Relaxed structures from a DFT study of the step Br* + H* → HBr (earlier: HBr dissociates at a bond to H) on bare Rh(111)

They can include metastable forms, forms that only their symmetry keeps from distorting, and reference structures, such as a clean host or a free molecule. Many lattices were held, and may come from another functional. Learned potentials proposed many of the starting structures, and made any amorphous part.

A slab (1 Br, 1 H and 64 Rh atoms), relaxed in r2SCAN+rVV10 with the first 32 atoms held:
66
Lattice="10.7142 0 0 -5.3571 9.2788 0 0 0 19" pbc="T T F"
Rh 0 1.546 4.75
Rh 2.679 1.546 4.75
Rh 5.357 1.546 4.75
Rh 8.036 1.546 4.75
Rh -1.339 3.866 4.75
Rh 1.339 3.866 4.75
Rh 4.018 3.866 4.75
Rh 6.696 3.866 4.75
Rh -2.679 6.186 4.75
Rh 0 6.186 4.75
Rh 2.679 6.186 4.75
Rh 5.357 6.186 4.75
Rh -4.018 8.506 4.75
Rh -1.339 8.506 4.75
Rh 1.339 8.506 4.75
Rh 4.018 8.506 4.75
Rh 1.339 0.773 6.937
Rh 4.018 0.773 6.937
Rh 6.696 0.773 6.937
Rh 9.375 0.773 6.937
Rh 0 3.093 6.937
Rh 2.679 3.093 6.937
Rh 5.357 3.093 6.937
Rh 8.036 3.093 6.937
Rh -1.339 5.413 6.937
Rh 1.339 5.413 6.937
Rh 4.018 5.413 6.937
Rh 6.696 5.413 6.937
Rh -2.679 7.732 6.937
Rh 0 7.732 6.937
Rh 2.679 7.732 6.937
Rh 5.357 7.732 6.937
Rh 2.677 0.017 9.117
Rh 5.354 0.008 9.102
Rh 8.029 0.004 9.099
Rh 10.708 0.007 9.095
Rh 1.338 2.325 9.099
Rh 4.012 2.323 9.094
Rh 6.688 2.318 9.101
Rh 9.37 2.318 9.092
Rh 0.012 4.632 9.115
Rh 2.673 4.638 9.099
Rh 5.342 4.632 9.117
Rh 8.031 4.64 9.091
Rh -1.342 6.963 9.091
Rh 1.338 6.964 9.092
Rh 4.009 6.961 9.095
Rh 6.691 6.962 9.084
Rh -0.039 1.534 11.25
Rh -2.689 6.192 11.248
Rh 2.67 6.226 11.25
Rh 5.358 6.199 11.248
Rh -4.029 8.498 11.247
Rh 2.669 1.499 11.286
Rh 5.348 1.552 11.281
Rh 8.054 1.567 11.278
Rh -1.362 3.877 11.251
Rh 1.282 3.899 11.296
Rh 4.054 3.898 11.286
Rh 6.702 3.891 11.255
Rh -0.02 6.2 11.251
Rh -1.358 8.488 11.255
Rh 1.331 8.48 11.279
Rh 4.024 8.502 11.256
H 6.691 0.775 12.249
Br 2.66 3.103 13.264

A slab (1 Br, 1 H and 64 Rh atoms), relaxed in rev-vdW-DF2 with the first 32 atoms held:
66
Lattice="10.7142 0 0 -5.3571 9.2788 0 0 0 19" pbc="T T F"
Rh 0 1.546 4.75
Rh 2.679 1.546 4.75
Rh 5.357 1.546 4.75
Rh 8.036 1.546 4.75
Rh -1.339 3.866 4.75
Rh 1.339 3.866 4.75
Rh 4.018 3.866 4.75
Rh 6.696 3.866 4.75
Rh -2.679 6.186 4.75
Rh 0 6.186 4.75
Rh 2.679 6.186 4.75
Rh 5.357 6.186 4.75
Rh -4.018 8.506 4.75
Rh -1.339 8.506 4.75
Rh 1.339 8.506 4.75
Rh 4.018 8.506 4.75
Rh 1.339 0.773 6.937
Rh 4.018 0.773 6.937
Rh 6.696 0.773 6.937
Rh 9.375 0.773 6.937
Rh 0 3.093 6.937
Rh 2.679 3.093 6.937
Rh 5.357 3.093 6.937
Rh 8.036 3.093 6.937
Rh -1.339 5.413 6.937
Rh 1.339 5.413 6.937
Rh 4.018 5.413 6.937
Rh 6.696 5.413 6.937
Rh -2.679 7.732 6.937
Rh 0 7.732 6.937
Rh 2.679 7.732 6.937
Rh 5.357 7.732 6.937
Rh 2.676 0.016 9.126
Rh 5.353 0.007 9.111
Rh 8.029 0.004 9.109
Rh 10.707 0.006 9.106
Rh 1.337 2.325 9.11
Rh 4.012 2.323 9.106
Rh 6.688 2.319 9.111
Rh 9.369 2.319 9.103
Rh 0.01 4.634 9.124
Rh 2.673 4.639 9.11
Rh 5.342 4.633 9.126
Rh 8.03 4.641 9.103
Rh -1.343 6.963 9.103
Rh 1.337 6.964 9.103
Rh 4.009 6.962 9.106
Rh 6.69 6.962 9.099
Rh -0.035 1.534 11.268
Rh 2.669 1.501 11.302
Rh 5.348 1.552 11.295
Rh 8.053 1.565 11.294
Rh -1.36 3.876 11.27
Rh 1.285 3.898 11.31
Rh 4.052 3.897 11.302
Rh 6.702 3.887 11.274
Rh -2.688 6.191 11.27
Rh -0.019 6.199 11.27
Rh 2.671 6.223 11.268
Rh 5.358 6.198 11.269
Rh -4.028 8.498 11.269
Rh -1.355 8.49 11.274
Rh 1.332 8.482 11.295
Rh 4.024 8.502 11.276
H 6.691 0.775 12.291
Br 2.663 3.102 13.291

A slab (1 Br, 1 H and 64 Rh atoms), relaxed in PBEsol with the first 32 atoms held:
66
Lattice="10.7142 0 0 -5.3571 9.2788 0 0 0 19" pbc="T T F"
Rh 0 1.546 4.75
Rh 2.679 1.546 4.75
Rh 5.357 1.546 4.75
Rh 8.036 1.546 4.75
Rh -1.339 3.866 4.75
Rh 1.339 3.866 4.75
Rh 4.018 3.866 4.75
Rh 6.696 3.866 4.75
Rh -2.679 6.186 4.75
Rh 0 6.186 4.75
Rh 2.679 6.186 4.75
Rh 5.357 6.186 4.75
Rh -4.018 8.506 4.75
Rh -1.339 8.506 4.75
Rh 1.339 8.506 4.75
Rh 4.018 8.506 4.75
Rh 1.339 0.773 6.937
Rh 4.018 0.773 6.937
Rh 6.696 0.773 6.937
Rh 9.375 0.773 6.937
Rh 0 3.093 6.937
Rh 2.679 3.093 6.937
Rh 5.357 3.093 6.937
Rh 8.036 3.093 6.937
Rh -1.339 5.413 6.937
Rh 1.339 5.413 6.937
Rh 4.018 5.413 6.937
Rh 6.696 5.413 6.937
Rh -2.679 7.732 6.937
Rh 0 7.732 6.937
Rh 2.679 7.732 6.937
Rh 5.357 7.732 6.937
Rh 2.678 0.016 9.096
Rh 5.354 0.006 9.082
Rh 8.032 0.002 9.079
Rh 10.709 0.006 9.074
Rh 1.339 2.324 9.081
Rh 4.013 2.323 9.077
Rh 6.689 2.319 9.082
Rh 9.371 2.319 9.072
Rh 0.012 4.633 9.095
Rh 2.675 4.637 9.081
Rh 5.343 4.632 9.096
Rh 8.032 4.64 9.071
Rh -1.341 6.962 9.071
Rh 1.338 6.963 9.072
Rh 4.01 6.96 9.074
Rh 6.692 6.962 9.067
Rh -0.037 1.532 11.21
Rh 2.672 1.498 11.247
Rh 5.353 1.549 11.239
Rh 8.054 1.564 11.234
Rh -1.359 3.874 11.208
Rh 4.056 3.896 11.247
Rh 6.705 3.888 11.214
Rh -2.686 6.19 11.206
Rh -0.017 6.199 11.208
Rh 2.673 6.225 11.21
Rh 5.36 6.198 11.206
Rh -4.026 8.497 11.205
Rh -1.353 8.487 11.214
Rh 1.334 8.481 11.234
Rh 4.027 8.5 11.213
Rh 1.285 3.897 11.254
H 6.695 0.773 12.208
Br 2.665 3.101 13.173
